Computed values

amorphous Al₂O₃ with 7.2 OH groups/nm², Ru atom (in a molecule with no bond to the surface; bonded to 10 C) of intact adsorbed (2,4-dimethylpentadienyl)(ethylcyclopentadienyl)ruthenium, coverage 0.90 per nm²
functional: r²SCAN on r²SCAN+rVV10 geometries
remark: one small patch, and a learned potential made the glass; the surface is metastable, as it has a lower form
Bader charge of Ru (ground state): 0.62 e
Bader charge of Ru (with the core hole, counting its charge): 0.35 e
adsorbate's gain of Bader electrons with the core hole (which overstates the charge transfer): 0.07

SiH₃Cl* on CO-precovered Ni-terminated δ-Ni₂Si(100) (cell axes ordered b < a < c, 5.7 CO per nm²), 1.05 nm² cell
functional: optB88-vdW//rev-vdW-DF2
remark: the same calculation in rev-vdW-DF2 missed its lab check on clean surfaces; the layer rearranges into a higher form than its reference, and a lower one may exist; it may split as it lands
adsorption energy (negative if bound): -1.33 eV
change in adsorption energy from the clean surface (positive if weaker): 0.37 eV